Computed values

formula, symmetry, functional, remark, result
tetragonal SnCo4Sc5, "P4/mmm, no. 123", PBEsol+DMFT, -, largest lasting magnetic moment of any d shell in the paramagnetic regime 0.228 μB; maximum instantaneous local moment of a d shell 1.423 μB; quasiparticle mass renormalization 1.322
tetragonal Sn4Pt3RhLa2, "P-4m2, no. 115", PBEsol, doubtful, electronic DOS in a window of about ±0.2 eV centered on the Fermi energy 0.646 states/eV per atom
tetragonal Ni2Mo3W3, "P4mm, no. 99", PBEsol, -, elastic constant C33 329.0 GPa; elastic constant C44 154.7 GPa; ν (Hill average) 0.358
Mg2CdBN3, P63/mmc, HSE06, -, calculated smallest valence-to-conduction band gap at the same k-point 0.711 eV